First-principles data

| formula | system | method | remark | net GPC (Mo, 100 °C) [atoms/nm²] | net GPC (Mo, 200 °C) [atoms/nm²] |
|---|---|---|---|---|---|
| thermal atomic layer deposition of Mo on Mo(321) from MoCl₄ and CH₃OH, with MoCl₄ dosed first | doses: 10 Pa for 2 s then 100 Pa for 10 s, with 5 s purges | a mean-field microkinetic model on r2SCAN+rVV10//rev-vdW-DF2 (worse than guessing on published processes) | this model missed its lab check; every site acts as a step edge in the model; saturation is unsure, as dense layers rebuild the surface; no growth of Mo; that may be false, as this functional puts deposition too far uphill | 0.00 | 0.00 |